| formula | system | method | remark | result |
|---|---|---|---|---|
| the gas-phase dissociative electron attachment e⁻ + FeI(CO)2 → FeI(CO)⁻ + CO | - | PBE0-D3(BJ)//ωB97X-D3(BJ) | not checked against measurements | thermochemical threshold energy at 0 K -0.56 eV |
| Sn–O bond cleavage in Sn(OH)₂F-OSn(OH)₃ (a cluster model of SnO₂) by HF in aqueous solution | 3 further explicit waters, etchant at 1 mol/L, a path on which the metal first binds the new group | ωB97M-V/SMD//B3LYP-D4 | this method missed its lab check; rough, as its top isn't a saddle; the metal has fewer neighbors than in many solids, so may react far more easily than its film; the metal may hold too few waters; ωB97M-V's barriers on metals are below measured ones; forms with a further bridge, which can be much lower, were left out | Gibbs energy barrier at 25 °C (largest rise from the reactants or any minimum reached first) 59.5 kJ/mol; log10 of the Eyring rate per bond in s⁻¹ (25 °C, 1 mol/L of etchant) 2.4 |
| tetragonal (P42/nmc) HfO2 with Y on 12.5% of the cation sites and compensating vacancies on 3.12% of the O sites, with the dopants filling adjacent cation planes in turn, normal to the polar phase's c axis | stress-free, Hf28Y4O62 cell | r²SCAN+rVV10 | this method missed its lab check; the tetragonal cell is distorted, and is tetragonal only on average | mean static permittivity (at fixed strain) 28.3; lowest principal static permittivity (at fixed strain) 23.6; middle principal static permittivity (at fixed strain) 30.3; highest principal static permittivity (at fixed strain) 31.1 |
| transition state in the aqueous oxidation of the Ge-H bond of Ge(GeH3)2(SiH3)-H (a cluster model of SiGe) by H2O2 | 3 further explicit waters, etchant at 1 mol/L, one-step oxidation; at this point: Ge-O forms, H-O forms, Ge-H breaks, O-O breaks and 4 H transfers | ωB97M-V/SMD//B3LYP-D4 | probably too high, as this functional overestimates saddles with a long O-O bond | Ge-H Wiberg bond order (bond to the leaving group) 0.62; intrinsic atomic orbital charge on the central Ge 0.01 e; intrinsic atomic orbital charge on the leaving H 0.06 e; Ge-O Wiberg bond order (forming bond) 0.12 |
| Σ13 (31-40)[0001] symmetric tilt grain boundary in hcp Ti | - | r²SCAN | not checked against measurements; r2SCAN puts another bulk phase lower; a lower structure may exist; the boundary is a wide layer; the boundary was relaxed in a higher electronic state | work of separation to the crystal's plain, relaxed faces 3.58 J/m² |
| 4H-SiC(0001), with one OH on each top Si atom | band of the torsion of OH bonded to Si (mixed with the motion of the slab's own bonds; 7 modes per cell), 1.0 nm² cell | GGA-PBEsol | not checked against measurements; an idealized termination; less sure, as it couples to atoms that were held; rough, from few k-points | infrared intensity (per cell, summed over both in-plane directions) 1500 km/mol |
| RP Sr₃Hf₂O₇ | (001) film at 0% biaxial strain, space group Cmc21, the ideal Ruddlesden-Popper cell's axes a ≤ b | DFT-LDA | the same calculation in r2SCAN+rVV10 missed its lab check; r2SCAN+rVV10 missed a lab check of how strain shifts anatase's soft mode | soft-mode frequency along a 132 cm-1; soft-mode frequency along b 132 cm-1; soft-mode frequency along c 153 cm-1; soft-mode share of the ionic permittivity along a 0.14; soft-mode share of the ionic permittivity along b 0.14; soft-mode share of the ionic permittivity along c 0.16 |
| a-HfO₂ (6.7 OH/nm²) after dissociative adsorption of MoCl₅ into MoCl₄* and Cl* | reaction MoCl4* + H2 → MoHCl3* + HCl, 1.19 nm² cell, gas at 10 Pa | transition-state theory on rev-vdW-DF2//r²SCAN+rVV10 | not checked against measurements; one patch of a glass that a learned potential made | log10 of the net rate per site in s⁻¹, ignoring competing reactions (150 °C) -10.7; log10 of the net rate per site in s⁻¹, ignoring competing reactions (250 °C) -8.1; log10 of the net rate per site in s⁻¹, ignoring competing reactions (350 °C) -6.3; log10 of the net rate per site in s⁻¹, ignoring competing reactions (450 °C) -5.1 |